Calculated properties

Compound	Case	Theory	Remark	Thermochemical threshold energy at 0 K [eV]
the gas-phase ion-pair formation e⁻ + SnH(NMe2) → SnH⁻ + NMe2⁺ (rearranged) + e⁻	-	CCSD(T)//ωB97X-D3(BJ)	not checked against measurements	7.35
the gas-phase dissociative ionization e⁻ + Mn(OH)(Me-amd) → Mn(OH) + Me-amd⁺ (rearranged) + 2 e⁻	Me-amd: N,N'-dimethylacetamidinato	B2GP-PLYP-D3(BJ)//ωB97X-D3(BJ)	not checked against measurements	12.07
the gas-phase dissociative ionization e⁻ + MnCp(CO)(NH3) → MnCp(CO) + NH3⁺ + 2 e⁻	-	r²SCAN-D4//ωB97X-D3(BJ)	not checked against measurements; a ground state's spin is unsure	10.73
gas-phase dissociative ionization e⁻ + Sc(allyl)3 → Sc(allyl)2⁺ + allyl + 2 e⁻	-	ωB97M-V//ωB97X-D3(BJ)	not checked against measurements	8.23
gas-phase dissociative electron attachment e⁻ + MgCp(OtBu) → Mg(OtBu) + Cp⁻	-	B2GP-PLYP-D3(BJ)//ωB97X-D3(BJ)	not checked against measurements	1.70
the gas-phase dissociative ionization e⁻ + Mn(CF3)(CO)5 → Mn(CO)5⁺ + CF3 + 2 e⁻	-	r²SCAN-D4//ωB97X-D3(BJ)	not checked against measurements	10.13
the gas-phase dissociative electron attachment e⁻ + SiCl3(hfac) → SiCl3⁻ + hfac	hfac: hexafluoroacetylacetonato	PBE0-D3(BJ)//ωB97X-D3(BJ)	not checked against measurements	1.20
gas-phase dissociative electron attachment e⁻ + Co(CO)2(NO)(py) → Co(CO)(NO)(py)⁻ + CO	py: pyridine	PBE0-D3(BJ)//ωB97X-D3(BJ)	not checked against measurements; the double hybrid and the other functionals disagree	0.20
gas-phase dissociative electron attachment e⁻ + GaH(NMe2)2 → Ga(NMe2)2⁻ + H	-	CCSD(T)//ωB97X-D3(BJ)	not checked against measurements	1.87
gas-phase dissociative electron attachment e⁻ + MnCp(C2H4)(CO)2 → Mn(C2H4)(CO)2 + Cp⁻	-	r²SCAN-D4//ωB97X-D3(BJ)	not checked against measurements; the double hybrid and the other functionals disagree	2.06
gas-phase ion-pair formation e⁻ + Mo(CO)4(py) → Mo(CO)3(py)⁻ + CO⁺ + e⁻	py: pyridine	PBE0-D3(BJ)//ωB97X-D3(BJ)	not checked against measurements	14.14
gas-phase ion-pair formation e⁻ + SnCl3(hfac) → SnCl2(hfac)⁺ + Cl⁻ + e⁻	hfac: hexafluoroacetylacetonato	ωB97M-V//ωB97X-D3(BJ)	not checked against measurements	7.34
gas-phase ion-pair formation e⁻ + ZnEt(NMe2) → ZnEt⁻ + NMe2⁺ (rearranged) + e⁻	-	r²SCAN-D4//ωB97X-D3(BJ)	not checked against measurements	7.99
the gas-phase dissociative ionization e⁻ + PdH(hfac) → Pd(hfac) + H⁺ + 2 e⁻	hfac: hexafluoroacetylacetonato	ωB97M-V//ωB97X-D3(BJ)	not checked against measurements	15.52
gas-phase dissociative ionization e⁻ + ScEt2(OH) → ScEt2⁺ (rearranged) + OH + 2 e⁻	-	r²SCAN-D4//ωB97X-D3(BJ)	not checked against measurements	10.76
gas-phase ion-pair formation e⁻ + ZrCl3(NMe2) → ZrCl3⁻ + NMe2⁺ (rearranged) + e⁻	-	ωB97M-V//ωB97X-D3(BJ)	not checked against measurements; a ground state's spin is unsure	8.16
the gas-phase dissociative ionization e⁻ + W(O)Et4 → W(O)Et3⁺ + C2H5 + 2 e⁻	-	r²SCAN-D4//ωB97X-D3(BJ)	not checked against measurements	7.71
the gas-phase ion-pair formation e⁻ + AsCl2(hmds) → AsCl2⁻ + hmds⁺ (rearranged) + e⁻	hmds: bis(trimethylsilyl)amido	B2GP-PLYP-D3(BJ)//ωB97X-D3(BJ)	not checked against measurements; a ground state's spin is unsure	7.16
gas-phase dissociative ionization e⁻ + BMe2(acac) → BMe(acac) + CH3⁺ + 2 e⁻	acac: acetylacetonato	B2GP-PLYP-D3(BJ)//ωB97X-D3(BJ)	not checked against measurements	12.04
the gas-phase ion-pair formation e⁻ + In(OH)(Me-amd)2 → In(Me-amd)2⁺ + OH⁻ + e⁻	Me-amd: N,N'-dimethylacetamidinato	r²SCAN-D4//ωB97X-D3(BJ)	not checked against measurements	7.11
gas-phase dissociative electron attachment e⁻ + PtHMe(cod) → PtH(cod) + CH3⁻	cod: 1,5-cyclooctadiene	PBE0-D3(BJ)//ωB97X-D3(BJ)	not checked against measurements	3.11
gas-phase dissociative electron attachment e⁻ + YCl2(NEt2) → YCl(NEt2) + Cl⁻	-	r²SCAN-D4//ωB97X-D3(BJ)	not checked against measurements	1.76
gas-phase dissociative electron attachment e⁻ + PMe2(NEtMe) → PMe(NEtMe)⁻ + CH3	-	ωB97M-V//ωB97X-D3(BJ)	not checked against measurements	2.49
gas-phase dissociative ionization e⁻ + Ni(vtms)(CO)3 → Ni(CO)3 + SiMe3(vinyl)⁺ + 2 e⁻	vtms: vinyltrimethylsilane	r²SCAN-D4//ωB97X-D3(BJ)	not checked against measurements; the double hybrid and the other functionals disagree	9.77